Simulation summary

alpha-alane (AlH3), biaxial ε∥ = +2%, (10-10) plane | PBEsol on HSE06 bands with spin–orbit coupling | direction-averaged μe at 300 K: 650.6 cm²/Vs | 300 K electron mobility averaged within the strain plane: 754.7 cm²/Vs | electron drift mobility at 300 K, perpendicular to the strain plane: 442.5 cm²/Vs
hafnium silicon selenide (P4/nmm) | PET-OMAD-S (machine-learned potential) | single-crystal elastic constant C44: 85.72 GPa | Hill-averaged Poisson ratio: 0.232 | longitudinal sound velocity vl (polycrystalline): 4.894 km/s | transverse wave speed cT in a polycrystalline solid: 2.890 km/s | ΘD (elastic): 366.4 K
ordered ZnS0.5Te0.5 (R3m), -0.5% axial strain in the [0001] direction | DFT-PBEsol | bulk modulus: 61 GPa
AlSrGeH (P3m1) | DFT-PBE | conduction-band effective mass: 0.22 mₑ